{"formula": "La6RhP2S3", "sg": "C2/m, No. 12", "case": "neutral sulfur vacancy (VS) (site 2 of 2), 36 atoms per supercell", "xc": "DFT (PBEsol)", "density of electronic states g(E) within roughly 0.4 eV on either side of the Fermi level [states/eV per atom]": 0.560}
{"formula": "Ba5Ca", "sg": "Amm2, No. 38", "xc": "hybrid DFT (HSE06)", "density of electronic states g(E) within roughly 0.4 eV on either side of the Fermi level [states/eV per atom]": 1.367}
{"formula": "CuAuSn", "sg": "I4/mmm, No. 139", "xc": "DFT (LDA)", "density of electronic states g(E) within roughly 0.4 eV on either side of the Fermi level [states/eV per atom]": 0.303}
{"formula": "LaIrIn4", "sg": "Pmma", "xc": "DFT (r2SCAN)", "remark": "doubtful: the average over energy may be far from the value at the Fermi level itself, and can even change the other way", "density of electronic states g(E) within roughly 0.4 eV on either side of the Fermi level [states/eV per atom]": 0.398}